Calculated properties

compound & space group & method & result \\
\hline
F5 Sr1 Tl1 & #123 & optB86b-vdW & formation enthalpy -2.8 eV/atom \\
H6 Mn3 Ni1 & #166 & r²SCAN & site magnetic moment (max.) 2.96 μB; saturation magnetic polarisation J$_{s}$ 1.72 T; Fermi-level spin polarization magnitude 44 %; energy gain of the FM state over the most stable alternative spin configuration 27 meV per magnetic atom \\
Co5 Cr1 Na1 S7 & #156 & r²SCAN & site magnetic moment (max.) 2.78 μB; saturation magnetic polarisation J$_{s}$ 0.00 T; energy gain of the FM state over the most stable alternative spin configuration -129 meV per magnetic atom \\
P5 Pa4 Th1 & #87 & r²SCAN & net magnetic moment μ 0.0 Bohr magnetons per atom \\